DFT results

Q: What does r²SCAN give for a tetragonal YScIn2N4(100) slab (#119) (4.7-Å-thick slab)?
A: The EA is 2.76 eV.

Task: estimate the HSEsol result for an orthorhombic K3F2Br(100) slab (#71) (4.3-Å-thick slab).
Answer: EA 0.91 eV

Task: estimate the vdW-DF2 result for a cotunnite-type MnF2(001) slab (#62) (3.4-Å-thick slab) (remark: not the ground state).
Answer: EA 4.17 eV

Q: What does HSE12 give for a monoclinic InGa3AlP5(010) slab (#8) (5.9-Å-thick slab)?
A: The EA is 4.63 eV.

Q: What does HSE12 give for a sheet of Ga6Te4SeS (Cm) (2 layers) (remark: doubtful)?
A: The EA is 3.50 eV.

Task: estimate the r²SCAN result for a Se_S center in a sheet of ZrS2 (2.08% Se doping).
Answer: EA 5.24 eV

Task: estimate the PBEsol+SOC result for an orthorhombic BaYb2NiO5(100) slab (#71) (3.7-Å-thick slab) (remark: 4f levels left out).
Answer: EA 2.86 eV

Q: What does r²SCAN give for a rhombohedral SnZrBr6(11-20) slab (#148) (13.6-Å-thick slab) (remark: doubtful: the cells may differ in a second way, such as a distortion that only some of them made, so their differences needn't come from the stated change)?
A: The EA is 4.37 eV.

Q: What does HSE give for a V_N^{0} center in a sheet of CuC3NH4I (40 atoms per supercell) (remark: doubtful)?
A: The EA is 4.59 eV.

Task: estimate the HSE result for the (100) surface of Ga4AlPSb4 (Imm2) (4.2 Å film).
Answer: EA 3.94 eV

Q: What does GGA-PBEsol give for an orthorhombic AgAlTe2(010) slab (#31) (8.8-Å-thick slab)?
A: The EA is 4.12 eV.

Q: What does GGA-PBEsol give for a hexagonal LaNiSb(11-20) slab (#194) (4.4-Å-thick slab)?
A: The EA is 3.64 eV.